Calculated properties

r2SCAN with a full core hole run on amorphous In-Ga-Zn oxide (In:Ga:Zn = 3:1:2), O atom (neighbours Zn at 1.89 Å (which has 4 O), Zn at 1.97 Å (4 O), In at 2.35 Å (6 O), In at 2.40 Å (6 O)), defect-free, quenched sample 7, 1 eV broadening, energy scale calibrated to ZnO's measured peak (remark: not checked against measurements; a learned potential made the glass) finished: O K-edge XAS peak cross-section (1st of 2 peaks) = 0.85 Mb, absolute height of the 2nd of 2 peaks in the oxygen K-edge absorption spectrum = 0.90 Mb
r2SCAN with half a core hole run on amorphous 2:2:1 indium-gallium-zinc oxide, O atom (neighbours Ga at 1.94 Å (which has 5 O), In at 2.05 Å (4 O), In at 2.17 Å (6 O), In at 2.34 Å (6 O)), defect-free, quenched sample 7, 1 eV broadening, energy scale calibrated to ZnO's measured peak (remark: not checked against measurements; a learned potential made the glass) finished: O K-edge XAS peak cross-section (1st of 2 peaks) = 0.80 Mb, absolute height of the 2nd of 2 peaks in the oxygen K-edge absorption spectrum = 1.15 Mb
r2SCAN with half a core hole run on amorphous In-Zn oxide (In:Zn = 5:1), O atom (neighbours Zn at 1.95 Å (which has 4 O), In at 2.16 Å (5 O), In at 2.17 Å (6 O), In at 2.47 Å (5 O)), defect-free, quenched sample 5, 1 eV broadening, energy scale calibrated to ZnO's measured peak (remark: not checked against measurements; a learned potential made the glass) finished: O K-edge XAS peak cross-section (1st of 3 peaks) = 1.56 Mb, absolute height of the 2nd of 3 peaks in the oxygen K-edge absorption spectrum = 0.83 Mb, σ_abs at the 3rd of 3 O K-edge peaks = 0.51 Mb
r2SCAN with a full core hole run on amorphous In-Ga oxide (In:Ga = 2:1), O atom (neighbours Ga at 2.00 Å (which has 5 O), In at 2.11 Å (6 O), In at 2.16 Å (6 O), In at 2.21 Å (5 O)), defect-free, quenched sample 7, 1 eV broadening, energy scale calibrated to ZnO's measured peak (remark: not checked against measurements; a learned potential made the glass) finished: O K-edge XAS peak cross-section (1st of 3 peaks) = 0.96 Mb, absolute height of the 2nd of 3 peaks in the oxygen K-edge absorption spectrum = 0.72 Mb, σ_abs at the 3rd of 3 O K-edge peaks = 0.85 Mb